Calculated properties

- 3C-carborundum, point defect Na_{C}, q = +3, Na displaced from the lattice site after relaxation: DFT (r2SCAN) (remark: rough, as an atom is too loosely held to be harmonic) Na self-force constant along the softest principal axis 4.8 eV/Å², intermediate principal on-site spring constant k_mid of sodium 10.8 eV/Å², maximum principal value of the onsite force-constant tensor Φii of the sodium atom 12.5 eV/Å²
- zinc-blende GaAs (F-43m), Na on Ga's site, charge -2: DFT-PBEsol (remark: its small supercell probably lowers the symmetry; rough, as an atom is too loosely held to be harmonic) Na self-force constant along the softest principal axis 5.2 eV/Å², intermediate principal on-site spring constant k_mid of sodium 5.2 eV/Å², maximum principal value of the onsite force-constant tensor Φii of the sodium atom 5.3 eV/Å²
- α-aluminium oxide, point defect Na_{Al}, in the q = -2 charge state: DFT (r2SCAN) Na self-force constant along the softest principal axis 9.9 eV/Å², intermediate principal on-site spring constant k_mid of sodium 15.4 eV/Å², maximum principal value of the onsite force-constant tensor Φii of the sodium atom 15.4 eV/Å²
- boron nitride (F-43m), point defect Na_{i}, in the q = +1 charge state: hybrid DFT (HSE06) onsite force constant Φii of the sodium atom along any direction 46.3 eV/Å²